| Crystal | Space group | Case | Theory | Hole effective mass (harmonic mean over directions) [mₑ] | E(ε) − E(0) [meV/atom] | Half-trace of the in-plane stress tensor (compression negative) [GPa] |
|---|---|---|---|---|---|---|
| LaLuAl2O6 | I-42m | +1.5% biaxial strain in the (001) plane, other dimensions held | GGA-PBE | 1.112 | 5.370 | 5.590 |